Calculated properties

compound & symmetry & system & functional & remark & result \\
\hline
(012) orthorhombic CsRbLuGaO4 surface & Pca21 & - & r2SCAN & - & surface energy γ 0.80 J/m^2 \\
(112) monoclinic Sr2MgTeO6 surface & C2/m & - & r2SCAN & - & surface energy γ 1.36 J/m^2 \\
orthorhombic K3TeSe2Cl & Amm2 & - & r²SCAN+rVV10 & - & modulus of rigidity 8 GPa; Young modulus 21 GPa \\
monoclinic Sc3Se4 & C2/m & - & r2SCAN & - & magnetization M 0.00 Bohr magnetons per atom \\
(001) orthorhombic LiSc2O3 surface & Immm & - & r2SCAN & - & surface energy γ 1.14 J/m^2 \\
(111) tetragonal Y5Zr6NbN12 surface & P4/mmm & - & PBEsol & - & surface energy γ 1.31 J/m^2 \\
rhombohedral LiSc3Se4 & R-3m & - & HSE06 & - & computed energy gap 0.00 eV \\
rhombohedral Pt4Ge3SiTe4 & R3 & temperature: 300, bands: hse06, carriers: holes, doping: 19 & perturbation theory (r²SCAN) & - & ε_∞ used in AMSET 24.5 \\
rhombohedral LiSr2As & R3m & start: r²SCAN & G₀W₀@r²SCAN & - & G0W0 quasiparticle lifetime of electrons 2 eV above the Fermi level 3.3 fs; G0W0 electron inelastic mean free path at 2 eV 1.0 nm; G0W0 quasiparticle lifetime of holes 2 eV below the Fermi level 8.6 fs; inelastic mean free path (IMFP) of 2 eV holes from G₀W₀ 2.0 nm; G0W0 electron inelastic mean free path at 5 eV 0.4 nm \\
(331) cubic YRhTe surface & F-43m & - & r²SCAN+rVV10 & may be polar & surface energy γ 1.36 J/m^2 \\
tetragonal BeB2S4 & P42/m & - & r2SCAN & - & density 1.57 g/cm³; signed distance to the hull of all other phases (positive above) 142 meV per atom; cohesive energy per atom 4.56 eV atom⁻¹ \\
CaSn4Te5 & P4/mmm & (101) surface & r²SCAN+rVV10 & - & surface energy γ 0.39 J/m^2 \\